According to r2SCAN on r2SCAN+rVV10 geometries, an O atom (in Cl2MoO2; bonded to Mo) of reacted MoO2Cl2 (turned into Cl2FMoO2 (with F from the slab, on F and Sn)) on fluorinated rutile SnO2(110) slab with 4.7 singly coordinated and 4.7 bridge-bonded F atoms per nm² of surface (adsorbed at a surface density of 0.78 × 10¹⁴ per cm²) (remark: other products may be lower) has a ground-state q_Bader(O) of -0.67 e, a Q_Bader of O (final state, incl. core-hole charge) of -0.45 e and a number of electrons gained by the adsorbate on core-hole formation from Bader analysis, which overestimates the charge transfer of 0.24.
According to binary-encounter-Bethe (BEB) theory on G0W0 levels//ωB97X-D3(BJ), gaseous IF6 (name: iodine hexafluoride) (remark: not checked against measurements) has a peak position of the electron-impact ionization cross section of 115 eV.